DFT results

We ran r2SCAN+rVV10 on the reaction O-H* + GeH4 → O-GeH3* + H2 (first ligand exchange) on (101)-oriented alpha-cristobalite SiO2 with a silanol number of 4.9 OH/nm2 (all single silanols) (simulation box cross-sectional area: 1.63 nm2) and found that its ZPE(TS) − ZPE(adsorbed reactants) is -0.12 eV, its vibrational zero-point contribution to the saddle-point energy relative to the reactants at infinite separation is -0.08 eV, its zero-point energy correction to the adsorption energy before reaction is 0.03 eV and its zero-point vibrational energy (ZPVE) correction to the energy of reaction, from separated reactants to separated products is -0.16 eV.

When the reaction Si(SiH3)4(g) → Si(SiH3)3* + SiH3* (dissociative adsorption; the two halves go to facing atoms of two dimer rows) at whichever two nearby dimer atoms give the lowest path (bare Ge and bare Ge) on 2×1-reconstructed clean Ge(001) (slab model with a 2.56 nm² lateral cell) is calculated with r2SCAN+rVV10, the difference in zero-point energy between the transition state and the adsorbed state is -0.04 eV, the change in the transition-state energy on including ZPE, versus separated reactants is -0.05 eV, the zero-point energy correction to the adsorption energy before reaction is 0.00 eV and the zero-point vibrational energy (ZPVE) correction to the reaction energy of the product relative to the separated reactants is 0.02 eV.

We ran r2SCAN+rVV10 on the reaction HfCl4 → HfCl3* + Cl* (dissociative adsorption) on bare (001) surface of monoclinic WO3 (slab model with a 1.08 nm² lateral cell) (remark: the saddle may be that of another motion) and found that its difference in zero-point energy between the transition state and the adsorbed state is 0.00 eV and its change in the transition-state energy on including ZPE, versus separated reactants is 0.03 eV.